Simulation summary

When NaSr3N (P63/mmc, No. 194) is calculated with r2SCAN meta-GGA, the lowest principal resistivity ρ_min at 300 K (phonon scattering only) is 11.94 micro-ohm cm.

We ran DFT (PBEsol) on rock-salt InSe (Fm-3m) and found that its lowest principal resistivity ρ_min at 300 K (phonon scattering only) is 36.22 micro-ohm cm, its resistivity anisotropy ρ_max/ρ_min is 1.00, its phonon-limited electrical resistivity at 77 K from the Ziman formula is 7.90 micro-ohm cm, its phonon-limited TCR at 300 K is 0.34 % per K, its Drude relaxation time at 300 K is 2.9 fs and its PBEsol plasma energy is 6.79 eV.

When ordered ThSb0.5P0.5 (R-3m, No. 166) is calculated with DFT (PBEsol), the lowest principal resistivity ρ_min at 300 K (phonon scattering only) is 23.60 micro-ohm cm, the resistivity anisotropy ρ_max/ρ_min is 3.49, the phonon-limited electrical resistivity at 77 K from the Ziman formula is 5.78 micro-ohm cm, the phonon-limited TCR at 300 K is 0.355 % per K, the Drude relaxation time at 300 K is 22.0 fs and the PBEsol plasma energy is 2.68 eV.

When LiIrPtIn4 (P4/mmm, No. 123) is calculated with DFT (PBEsol), the lowest principal resistivity ρ_min at 300 K (phonon scattering only) is 9.17 micro-ohm cm, the resistivity anisotropy ρ_max/ρ_min is 1.05, the phonon-limited electrical resistivity at 77 K from the Ziman formula is 1.89 micro-ohm cm, the phonon-limited TCR at 300 K is 0.35 % per K, the Drude relaxation time at 300 K is 11.2 fs and the PBEsol plasma energy is 6.83 eV.